Simulation summary

Formula  Symmetry  Case  lab value  Method  Result
Zn15PdO16  No. 8  -  -  r2SCANh  calculated VBM–CBM gap 1.49 eV
Sr4Sb2Te  No. 122  -  -  HSE  formation energy per atom -1.43 eV atom⁻¹
Ti2TaPt5  No. 72  (011) surface  -  r²SCAN  specific surface energy 2.24 J/m²
forsterite (Mg2SiO4)  -  no spin  Mg2SiO4 (olivine, Pnma): density = 3.21 g/cm³  r2SCAN+rVV10  crystal density 3.28 g cm⁻³; cohesive energy 5.95 eV atom⁻¹
Ba  No. 229  (111) surface  -  r²SCAN  specific surface energy 0.41 J/m²
TaSi15B8P8  No. 5  (021) surface  -  r²SCAN  specific surface energy 1.55 J/m²
MAX-phase Cr2AlC  -  (10-12) surface, no spin  -  DFT-LDA  WF 4.34 eV
Pd4Ag  No. 166  -  -  r²SCAN  average volume per atom 15.4 Å³/atom